a-In–Ga–Zn–O with cation ratio In:Ga:Zn = 3:2:1, In atom (bonded to 6 O; 3.51 Å from the defect) at an O vacancy holding one H (charge +1; as H on metal; the missing O was bonded to 1 In, 1 Ga and 2 Zn; nearest metals Ga at 1.9 Å, Zn at 2.3 Å, In at 2.5 Å, Zn at 2.6 Å and Ga at 3.2 Å)
functional: HSE06 on r2SCAN geometries
remark: such values missed their lab check, which had only other elements; a learned potential made the glass; includes a lasting rearrangement of the glass
quadrupole coupling C_Q of ¹¹⁵In: 111 MHz

amorphous ternary oxide containing indium and zinc in a mole ratio of 1 to 1, In atom (bonded to 5 O; 3.98 Å from the defect) at interstitial H (charge -1; as H on metal; nearest metals Zn at 1.7 Å, Zn at 1.8 Å, Zn at 2.8 Å, Zn at 3.1 Å and In at 3.5 Å)
functional: r²SCAN
remark: such values missed their lab check, which had only other elements; a learned potential made the glass; usually not the lowest form at this charge
quadrupole coupling C_Q of ¹¹⁵In: 308 MHz
field-gradient asymmetry η: 0.53

amorphous ternary oxide containing indium and gallium in a mole ratio of 3 to 1, In atom (bonded to 5 O; to 6 O without the defect; 2.61 Å from the defect) at an O vacancy (charge +2; the missing O was bonded to 2 In and 2 Ga; nearest metals Ga at 2.3 Å, In at 2.3 Å, Ga at 2.4 Å, In at 2.6 Å and Ga at 3.4 Å)
functional: r²SCAN
remark: such values missed their lab check, which had only other elements; a learned potential made the glass; includes a lasting rearrangement of the glass
quadrupole coupling C_Q of ¹¹⁵In: -235 MHz
field-gradient asymmetry η: 0.63

a-In–Ga–Zn–O with cation ratio In:Ga:Zn = 1:2:1, In atom (bonded to 5 O; 3.32 Å from the defect) at an O vacancy (charge +2; the missing O was bonded to 2 In, 1 Ga and 1 Zn; nearest metals In at 2.3 Å, In at 2.5 Å, Ga at 2.5 Å, Zn at 2.5 Å and In at 3.3 Å)
functional: LAK on r2SCAN geometries
remark: such values missed their lab check, which had only other elements; a learned potential made the glass
quadrupole coupling C_Q of ¹¹⁵In: -116 MHz

amorphous ternary oxide containing indium and zinc in a mole ratio of 1 to 2, In atom (bonded to 6 O; 2.65 Å from the defect) at interstitial H (charge -1; as a hydroxyl; nearest metals Zn at 2.3 Å, Zn at 2.5 Å, In at 2.6 Å, In at 2.6 Å and In at 2.8 Å)
functional: HSE06 on r2SCAN geometries
remark: such values missed their lab check, which had only other elements; a learned potential made the glass; it may ionize in a larger cell; metals trap two of the electrons, and in HSE06 such forms are almost never as stable as charge +1; includes a lasting rearrangement of the glass
quadrupole coupling C_Q of ¹¹⁵In: -113 MHz

a-In–Ga–Zn–O with cation ratio In:Ga:Zn = 1:4:1, In atom (bonded to 5 O at 2.06 to 2.26 Å), pristine structure from quench run 5
functional: LAK on r2SCAN geometries
remark: such values missed their lab check, which had only other elements; a learned potential made the glass
quadrupole coupling C_Q of ¹¹⁵In: 313 MHz

a-In–Ga–Zn–O with cation ratio In:Ga:Zn = 2:1:2, In atom (neighbours O at 2.11, 2.13, 2.18, 2.20 and 2.24 Å; H at 1.90 Å; nearest metal Zn at 2.84 Å; 1.9 Å from the defect) at two interstitial H from a split H2 (charge 0; as one H on metal and a hydroxyl; the metals nearest to either H are In at 1.9 Å, Zn at 2.4 Å, Zn at 2.4 Å, Zn at 2.5 Å and Zn at 2.5 Å)
functional: HSE06 on r2SCAN geometries
remark: such values missed their lab check, which had only other elements; a learned potential made the glass
quadrupole coupling C_Q of ¹¹⁵In: 164 MHz
field-gradient asymmetry η: 0.34

amorphous In-Ga-Zn oxide (In:Ga:Zn = 3:1:1), In atom (bonded to 6 O; 3.50 Å from the defect) at an O vacancy holding one H (charge +1; as H on metal; the missing O was bonded to 3 In and 1 Zn; nearest metals In at 2.1 Å, In at 2.2 Å, Zn at 2.6 Å, In at 2.7 Å and Zn at 2.9 Å)
functional: LAK on r2SCAN geometries
remark: such values missed their lab check, which had only other elements; a learned potential made the glass
quadrupole coupling C_Q of ¹¹⁵In: -119 MHz

a-In–Ga–Zn–O with cation ratio In:Ga:Zn = 5:1:6, In atom (bonded to 6 O at 2.13 to 2.21 Å), pristine structure from quench run 6
functional: LAK on r2SCAN geometries
remark: such values missed their lab check, which had only other elements; a learned potential made the glass
quadrupole coupling C_Q of ¹¹⁵In: 118 MHz

a-In–Ga–Zn–O with cation ratio In:Ga:Zn = 2:3:1, In atom (with a share of the trapped electrons; neighbours O at 2.17, 2.17, 2.18 and 2.34 Å; nearest metal In at 2.80 Å; 4.26 Å from the defect) at an O vacancy holding one H (charge -1; as H on metal; the missing O was bonded to 3 In and 1 Ga; nearest metals Ga at 2.0 Å, In at 2.3 Å, In at 2.3 Å, In at 2.4 Å and Ga at 2.8 Å)
functional: HSE06 on r2SCAN geometries
remark: such values missed their lab check, which had only other elements; a learned potential made the glass; it may ionize in a larger cell; metals trap two of the electrons, and in HSE06 such forms are almost never as stable as charge +1; includes a lasting rearrangement of the glass
quadrupole coupling C_Q of ¹¹⁵In: -227 MHz
field-gradient asymmetry η: 0.62

amorphous InGaZnO4, In atom (bonded to 6 O; 3.50 Å from the defect) at an O vacancy (charge +2; the missing O was bonded to 2 In and 2 Ga; nearest metals In at 2.2 Å, Ga at 2.3 Å, Ga at 2.4 Å, In at 2.7 Å and Ga at 3.3 Å)
functional: LAK on r2SCAN geometries
remark: such values missed their lab check, which had only other elements; a learned potential made the glass
quadrupole coupling C_Q of ¹¹⁵In: 178 MHz

amorphous ternary oxide containing indium and gallium in a mole ratio of 1 to 1, In atom (neighbours O at 2.03, 2.08, 2.22 and 2.22 Å; H at 1.82 Å; nearest metal Ga at 2.92 Å; 1.82 Å from the defect) at an O vacancy holding one H (charge +1; as H on metal; the missing O was bonded to 3 In and 1 Ga; nearest metals In at 2.0 Å, In at 2.1 Å, Ga at 2.4 Å, In at 2.6 Å and In at 3.8 Å)
functional: HSE06 on r2SCAN geometries
remark: such values missed their lab check, which had only other elements; a learned potential made the glass
quadrupole coupling C_Q of ¹¹⁵In: 215 MHz
field-gradient asymmetry η: 0.56

amorphous ternary oxide containing indium and gallium in a mole ratio of 2 to 1, In atom (bonded to 6 O at 2.04 to 2.47 Å), pristine structure from quench run 6
functional: r2SCAN with semicore states
remark: such values missed their lab check, which had only other elements; a learned potential made the glass
quadrupole coupling C_Q of ¹¹⁵In: 440 MHz

amorphous ternary oxide containing indium and zinc in a mole ratio of 1 to 3, In atom (bonded to 6 O; 2.88 Å from the defect) at interstitial H (charge +1; as a hydroxyl; nearest metals Zn at 2.3 Å, Zn at 2.4 Å, In at 2.6 Å, In at 2.8 Å and In at 2.9 Å)
functional: LAK on r2SCAN geometries
remark: such values missed their lab check, which had only other elements; a learned potential made the glass
quadrupole coupling C_Q of ¹¹⁵In: 247 MHz

amorphous In2O3, In atom (bonded to 6 O at 2.12 to 2.41 Å), pristine structure from quench run 6
functional: LAK on r2SCAN geometries
remark: such values missed their lab check, which had only other elements; a learned potential made the glass
quadrupole coupling C_Q of ¹¹⁵In: 134 MHz

a-In–Ga–Zn–O with cation ratio In:Ga:Zn = 1:3:2, In atom (bonded to 6 O; 3.84 Å from the defect) at interstitial H (charge -1; as a hydroxyl; nearest metals Zn at 2.4 Å, Zn at 2.4 Å, Zn at 2.4 Å, Ga at 2.6 Å and In at 2.7 Å)
functional: HSE06 on r2SCAN geometries
remark: such values missed their lab check, which had only other elements; a learned potential made the glass; metals trap two of the electrons, and in HSE06 such forms are almost never as stable as charge +1; includes a lasting rearrangement of the glass; the sign means little, as η is near 1
quadrupole coupling C_Q of ¹¹⁵In: 200 MHz

amorphous ternary oxide containing indium and zinc in a mole ratio of 2 to 1, In atom (bonded to 6 O; to 5 O without the defect; 3.70 Å from the defect) at an O vacancy holding one H (charge +1; as H on metal; the missing O was bonded to 4 In and 1 Zn; nearest metals Zn at 2.1 Å, In at 2.3 Å, In at 2.3 Å, In at 2.5 Å and In at 2.7 Å)
functional: HSE06 on r2SCAN geometries
remark: such values missed their lab check, which had only other elements; a learned potential made the glass
quadrupole coupling C_Q of ¹¹⁵In: 134 MHz

amorphous In-Ga-Zn oxide (In:Ga:Zn = 5:1:3), In atom (bonded to 5 O; to 6 O without the defect; 3.15 Å from the defect) at interstitial H (charge +1; as a hydroxyl; nearest metals In at 2.5 Å, In at 2.6 Å, Zn at 2.6 Å, In at 2.7 Å and Zn at 2.7 Å)
functional: r²SCAN
remark: such values missed their lab check, which had only other elements; a learned potential made the glass
quadrupole coupling C_Q of ¹¹⁵In: -98 MHz
field-gradient asymmetry η: 0.51

a-In–Ga–Zn–O with cation ratio In:Ga:Zn = 4:1:1, In atom (bonded to 5 O; 3.17 Å from the defect) at an O vacancy holding two H (charge 0; as two H on metals; the missing O was bonded to 4 In; nearest metals In at 2.1 Å, In at 2.2 Å, In at 2.3 Å, In at 2.4 Å and Ga at 3.2 Å)
functional: LAK on r2SCAN geometries
remark: such values missed their lab check, which had only other elements; a learned potential made the glass
quadrupole coupling C_Q of ¹¹⁵In: 210 MHz

amorphous ternary oxide containing indium and gallium in a mole ratio of 1 to 5, In atom (bonded to 6 O at 2.12 to 2.57 Å), pristine structure from quench run 7
functional: r2SCAN with semicore states
remark: such values missed their lab check, which had only other elements; a learned potential made the glass
quadrupole coupling C_Q of ¹¹⁵In: 247 MHz

a-In–Ga–Zn–O with cation ratio In:Ga:Zn = 10:1:1, In atom (bonded to 6 O at 2.14 to 2.33 Å), pristine structure from quench run 5
functional: r2SCAN with semicore states
remark: such values missed their lab check, which had only other elements; a learned potential made the glass
quadrupole coupling C_Q of ¹¹⁵In: -149 MHz

amorphous ternary oxide containing indium and zinc in a mole ratio of 5 to 1, In atom (bonded to 5 O; to 4 O without the defect; 2.85 Å from the defect) at an O vacancy (charge +2; the missing O was bonded to 4 In; nearest metals In at 2.3 Å, In at 2.7 Å, In at 2.7 Å, In at 2.9 Å and In at 3.5 Å)
functional: HSE06 on r2SCAN geometries
remark: such values missed their lab check, which had only other elements; a learned potential made the glass; includes a lasting rearrangement of the glass; the sign means little, as η is near 1
quadrupole coupling C_Q of ¹¹⁵In: -228 MHz

a-In–Ga–Zn–O with cation ratio In:Ga:Zn = 1:1:4, In atom (bonded to 5 O at 2.10 to 2.24 Å), pristine structure from quench run 6
functional: LAK on r2SCAN geometries
remark: such values missed their lab check, which had only other elements; a learned potential made the glass
quadrupole coupling C_Q of ¹¹⁵In: -99 MHz

amorphous In-Ga-Zn oxide (In:Ga:Zn = 2:1:3), In atom (bonded to 5 O and 1 H; to 6 O without the defect; 1.96 Å from the defect) at an O vacancy holding one H (charge +1; as H on metal; the missing O was bonded to 1 In, 1 Ga and 1 Zn; nearest metals Zn at 1.9 Å, In at 2.2 Å, In at 3.0 Å, Zn at 3.1 Å and Zn at 3.1 Å)
functional: r²SCAN
remark: such values missed their lab check, which had only other elements; a learned potential made the glass; includes a lasting rearrangement of the glass
quadrupole coupling C_Q of ¹¹⁵In: -261 MHz
field-gradient asymmetry η: 0.71